* CsAuO (Cmcm): HSE06 calculated E_gap 2.72 eV
* Na₂H₄InO₄Br (P4/nmm, #129): LDA electron effective mass m* 0.41 mₑ
* MgZn₃Se₃Te (P3m1, #156): PBEsol bulk modulus 55 GPa
* WMoSSe₂Te (P3m1, #156): SCAN+rVV10 E_form -0.52 eV atom⁻¹
* MgIr2N6 (Cmmm): LDA DOS within ~0.4 eV of E_F 0.561 states/eV per atom
* C₁₀H₄Cl₅NO₂S (P1̄, #2), -3% uniaxial deformation along [001]: BEEF-vdW electron effective mass m* 5.18 mₑ
* intermetallic TaHfW₂ (Fm3̄m, #225): vdW-DF2 bulk modulus 191 GPa
* In₃Y₄BN₈ (P3m1, #156), pressurized to 5 GPa: PBEsol calculated minimum direct energy gap 0.566 eV